DFT results

SevenNet-l3i5 (machine-learned potential) run on ordered HgSe0.5S0.5 (P-4m2, #115), -3.6% biaxial strain in the (100) plane, other dimensions held finished: elastic strain energy = 25.91 meV per atom, avg. in-plane stress (+ = tension) = -4.280 GPa